PET-OMAD-S (machine-learned potential) gives KNaCdSe2 (I-4m2) a formation energy of -0.89 eV per atom.